Calculated properties

With PBEsol, we obtain for SrMg2AsP in #65 a formation energy from the elements of -0.84 eV per atom. With PBEsol, we obtain for Sc4Pd4SnPb in #83 a formation energy from the elements of -0.85 eV per atom. Calculations on ZnSnSbBi in #160 with r2SCAN yield a formation energy from the elements of 0.02 eV per atom. Calculations on BaCa3Se4 in #123 with HSE06 yield a formation energy from the elements of -2.16 eV per atom. With rMS-RPBEl, we obtain for Cs2UI5Br in #107 (remark: doubtful: it includes the strain energy of another functional's geometry) a formation energy from the elements of -1.20 eV per atom. With SCAN+rVV10, we obtain for Rb2TiBr4I2 in C2/m (remark: doubtful: it includes the strain energy of another functional's geometry) a formation energy from the elements of -1.73 eV per atom. With PBEsol, we obtain for ZrPt4Au4 in #139 a formation energy from the elements of -0.34 eV per atom. Calculations on Ga2Al3As3Sb2 in Imm2 with r2SCAN yield a formation energy from the elements of -0.40 eV per atom. Calculations on Y6IrRhO14 in C2 with SevenNet-l3i5 (machine-learned potential) yield a formation energy from the elements of -2.63 eV per atom. Calculations on TiRuBi2O8 in Amm2 with rSCAN (remark: doubtful: it includes the strain energy of another functional's geometry) yield a formation energy from the elements of -1.68 eV per atom. With PET-MAD-S 1.6 (machine-learned potential), we obtain for Na2AgCl3 in #71 a formation energy from the elements of -1.62 eV per atom. Calculations on Nb4VSn2 in #166 with PBEsol yield a formation energy from the elements of -0.10 eV per atom.